Calculations on an In atom (bonded to 5 O; 3.80 Å from the defect) at an O vacancy holding one H (charge +1; as H on metal; the missing O was bonded to 1 In, 1 Ga and 2 Zn; nearest metals Ga at 1.9 Å, Zn at 2.3 Å, In at 2.5 Å, Zn at 2.6 Å and Ga at 3.2 Å) in amorphous In-Ga-Zn-O (In:Ga:Zn = 3:2:1) with HSE06 on r2SCAN geometries (remark: such values missed their lab check, which had only other elements; a learned potential made the glass; includes a lasting rearrangement of the glass) yield a quadrupole coupling C_Q of ¹¹⁵In of 179 MHz. With DFT-r2SCAN, we obtain for an In atom (bonded to 5 O; 3.63 Å from the defect) at interstitial H (charge -1; as H on metal; nearest metals In at 1.8 Å, In at 1.9 Å, Zn at 2.2 Å, Zn at 3.5 Å and In at 3.5 Å) in amorphous indium zinc oxide with an atomic In:Zn ratio of 5:1 (remark: such values missed their lab check, which had only other elements; a learned potential made the glass; usually not the lowest form at this charge) a quadrupole coupling C_Q of ¹¹⁵In of 328 MHz and a field-gradient asymmetry η of 0.67. With LAK on r2SCAN geometries, we obtain for an In atom (with a share of the trapped electrons; neighbours O at 2.09, 2.16, 2.27 and 2.50 Å; nearest metal In at 2.92 Å; 1.61 Å from the defect) at an O vacancy holding one H (charge -1; as H on metal; the missing O was bonded to 2 In and 2 Ga; nearest metals In at 1.6 Å, In at 2.1 Å, Ga at 2.2 Å, Ga at 2.3 Å and Zn at 3.4 Å) in amorphous In-Ga-Zn-O (In:Ga:Zn = 2:3:1) (remark: such values missed their lab check, which had only other elements; a learned potential made the glass; metals trap two of the electrons, and in HSE06 such forms are almost never as stable as charge +1) a quadrupole coupling C_Q of ¹¹⁵In of -247 MHz and a field-gradient asymmetry η of 0.53. With DFT-r2SCAN, we obtain for an In atom (bonded to 6 O at 2.09 to 2.37 Å) in amorphous indium gallium oxide with an atomic In:Ga ratio of 1:2 (melt-quench model no. 4, without defects) (remark: such values missed their lab check, which had only other elements; a learned potential made the glass) a quadrupole coupling C_Q of ¹¹⁵In of -301 MHz and a field-gradient asymmetry η of 0.45. With HSE06 on r2SCAN geometries, we obtain for an In atom (bonded to 6 O; 3.34 Å from the defect) at interstitial H (charge +1; as a hydroxyl; nearest metals Ga at 2.6 Å, In at 2.6 Å, In at 2.8 Å, In at 3.0 Å and In at 3.3 Å) in amorphous In-Ga-Zn-O (In:Ga:Zn = 4:1:1) (remark: such values missed their lab check, which had only other elements; a learned potential made the glass; the structure isn't a minimum in HSE06; includes a lasting rearrangement of the glass) a quadrupole coupling C_Q of ¹¹⁵In of 109 MHz. Calculations on an In atom (bonded to 5 O at 2.10 to 2.12 Å) in amorphous indium zinc oxide with an atomic In:Zn ratio of 1:3 (melt-quench model no. 5, without defects) with DFT-r2SCAN (remark: such values missed their lab check, which had only other elements; a learned potential made the glass) yield a quadrupole coupling C_Q of ¹¹⁵In of 177 MHz and a field-gradient asymmetry η of 0.86. With HSE06 on r2SCAN geometries, we obtain for an In atom (bonded to 5 O; 3.68 Å from the defect) at an O vacancy (charge 0; the missing O was bonded to 3 In and 1 Zn; nearest metals In at 2.0 Å, In at 2.1 Å, In at 2.5 Å, Zn at 2.8 Å and In at 3.0 Å) in amorphous indium zinc oxide with an atomic In:Zn ratio of 2:1 (remark: such values missed their lab check, which had only other elements; a learned potential made the glass; it may ionize in a larger cell) a quadrupole coupling C_Q of ¹¹⁵In of 201 MHz. With HSE06 on r2SCAN geometries, we obtain for an In atom (bonded to 5 O; 3.21 Å from the defect) at an O vacancy (charge 0; the missing O was bonded to 1 In and 2 Ga; nearest metals In at 1.5 Å, Ga at 1.9 Å, In at 3.2 Å, Ga at 3.2 Å and Ga at 3.4 Å) in amorphous indium gallium oxide with an atomic In:Ga ratio of 2:1 (remark: such values missed their lab check, which had only other elements; a learned potential made the glass; includes a lasting rearrangement of the glass) a quadrupole coupling C_Q of ¹¹⁵In of -214 MHz.